Simulation summary

| compound | system | method | remark | energy of the transition state less that on the clean surface, both relative to the gas [eV] |
|---|---|---|---|---|
| the reaction HCOOH* → CHOH* + O* on Mo(110) precovered with 1.7 PhEt per nm² | 1.75 nm² cell, PhEt: ethylbenzene | optB88-vdW//rev-vdW-DF2 | the same calculation in rev-vdW-DF2 missed its lab check on clean surfaces' barriers; the search may have missed a lower arrangement of the layer; the clean surface's cell may differ in width | 0.12 |